At the HSE06-D3//r2SCAN+rVV10 level, ZrCl4 on GaN(10-10) with every top Ga capped by one OH and every top N capped by one H (molecular adsorption, coverage 1.01 nm⁻²) (remark: not checked against measurements) shows an energy of adsorption, negative when adsorption is favorable of -2.61 eV.
At the RPBE//rev-vdW-DF2 level, HF adsorbed on Si-terminated PtSi(011) (axes b < a < c) with 5.7 F per nm² adsorbed beforehand (supercell area of 1.58 nm²) (remark: the same calculation in rev-vdW-DF2 missed its lab check on clean surfaces; the surface itself rearranges; the layer rearranges into a lower form than its reference) shows an E_ad (negative = bound) of 0.02 eV and an adsorption energy relative to that on the clean surface (positive = destabilized) of 0.06 eV.